Simulation summary

r2SCAN on HSE06 geometries gives substitutional W (W_{C}) in C [Fd-3m, No. 227] (charge +1, spin 1/2, about D2d symmetry, nucleus: W with 12 C at 1.86 to 2.60 Å, part of the defect and with the most spin) a spin density integrated over the atom's Voronoi cell of 0.678 electrons.